Simulation summary

When a zirconium nitride iodide/zirconium diselenide heterobilayer is calculated with r²SCAN+rVV10 with HSE06 band edges (remark: this method failed a lab check: barrier for holes), the valence band offset ΔE_v (positive if lower in ZrNI) is -0.585 eV.
When gallium(111) on top of cubic germanium telluride (110) is calculated with r²SCAN+rVV10, the d_min (film–substrate) is 2.66 Å and the interfacial dipole energy is -0.213 eV.
When Pm-3m ScRh3(110) on P42/mnm IrO2(100) is calculated with r²SCAN+rVV10, the work of separation is 3.42 J/m^2, the d_min (film–substrate) is 2.00 Å and the contact potential difference is -2.35 eV.
When the aluminum phosphide (100)/zinc aluminum selenide (100) heterojunction is calculated with r²SCAN+rVV10 with HSE06 band edges, the valence band offset ΔE_v (positive if lower in ZnAl2Se4) is 0.0442 eV and the conduction band offset ΔE_c (positive if lower in ZnAl2Se4) is -0.919 eV.
When the Sb3W–hafnium silicate interface is calculated with r²SCAN (remark: a learned potential made the glass; this method failed a lab check: effective work function on HfO₂), the effective gate work function φ_m,eff is 4.66 eV.
We ran r²SCAN+rVV10 on tin disulfide (0001) on top of indium nitride (0001)A and found that its work of separation is 1.06 J/m^2 and its d_min (film–substrate) is 1.57 Å.
We ran r²SCAN+rVV10 on calcium(110) on top of Ca3SnO(110) (remark: this method failed a lab check: work of separation) and found that its work of separation is 1.09 J/m^2.
We ran r²SCAN+rVV10 with HSE06 band edges on the yttrium tantalate (11-1)/monoclinic hafnium oxide (11-1) heterojunction and found that its valence band offset ΔE_v (positive if lower in HfO2) is -0.442 eV and its conduction band offset ΔE_c (positive if lower in HfO2) is -0.475 eV.
When bismuth telluride (0001) on top of cesium bromide (110) is calculated with r²SCAN+rVV10, the work of separation is 0.221 J/m^2, the d_min (film–substrate) is 3.69 Å and the interfacial dipole energy is 0.276 eV.
We ran r²SCAN+rVV10 on rhodium silicide (100) on top of yttrium oxyfluoride (0001), coincidence cell 2 and found that its d_min (film–substrate) is 2.21 Å and its interfacial dipole energy is 0.778 eV.
When pentaniobium trisilicide (100) on top of hafnium monosilicide (210) is calculated with r²SCAN+rVV10, the work of separation is 3.63 J/m^2, the d_min (film–substrate) is 2.42 Å and the contact potential difference is -0.124 eV.
When triclinic Mn4Al11 is calculated with r²SCAN, the largest atomic magnetic moment is 2.62 Bohr magnetons, the volume magnetization μ_0M is 0.12 T and the absolute spin polarisation at the Fermi level is 10 %.
We ran r²SCAN+rVV10 on indium(001) on top of platinum(II) sulfide (101) and found that its d_min (film–substrate) is 2.66 Å and its interfacial dipole energy is -1.19 eV.
We ran r²SCAN+rVV10 with HSE06 band edges on the tungsten diselenide (0001)/cubic gallium nitride (111)A heterojunction and found that its valence band offset ΔE_v (positive if lower in GaN) is 0.634 eV and its conduction band offset ΔE_c (positive if lower in GaN) is -0.955 eV.
We ran r²SCAN+rVV10 with HSE06 band edges on the antimony trisulfide (100)/gadolinium orthogallate (001) heterojunction (remark: 4f levels left out) and found that its valence band offset ΔE_v (positive if lower in GdGaO3) is 1.80 eV and its conduction band offset ΔE_c (positive if lower in GdGaO3) is -2.24 eV.
We ran r²SCAN+rVV10 on niobium diselenide (0001) on top of silver aluminum selenide (103), coincidence cell 2 (remark: this method failed a lab check: work of separation) and found that its work of separation is 0.326 J/m^2.